Computed values

With PBEsol, we obtain for GaPrSe2 (space group Pm) a maximum atom-resolved spin moment of 2.016 μ_B.

With r²SCAN+rVV10, we obtain for ordered Ni2Sn0.5Si0.5O4 (space group F-43m) (under 4 GPa pressure) a maximum atom-resolved spin moment of 1.664 μ_B.